| Formula | Space group | Theory | Sc 3d partial density of states at the Fermi level per eV per Sc atom | Mn 3d partial density of states at the Fermi level per eV per Mn atom | Ru 4d partial density of states at the Fermi level per eV per Ru atom |
|---|---|---|---|---|---|
| Sc2Mn3Ru | #12 | r2SCAN | 0.68 | 0.49 | 0.33 |